First-principles data

- LiLa2PuS5 (space group Cmc21): r2SCAN magnetic moment per atom 0.00 μ_B/atom
- monoclinic CoP2O6 (space group C2/c): r2SCAN+U magnetic moment per atom 0.17 μ_B/atom
- trigonal RuGd6Si2S14 (space group P3): r2SCAN magnetic moment per atom 0.61 μ_B/atom
- tetragonal ordered La2Mg0.5Zn0.5 (space group P4/mmm): r2SCAN magnetic moment per atom 0.29 μ_B/atom
- monoclinic MnPSe3 (space group C2/m): r2SCAN+rVV10 magnetic moment per atom 0.00 μ_B/atom
- cubic AlIrTi2 (space group F-43m): r2SCAN magnetic moment per atom 0.50 μ_B/atom
- hexagonal PdPuP (space group P6_3/mmc): r2SCAN magnetic moment per atom 0.00 μ_B/atom
- tetragonal AlCoFe4 (space group P4/mmm): r2SCAN magnetic moment per atom 2.01 μ_B/atom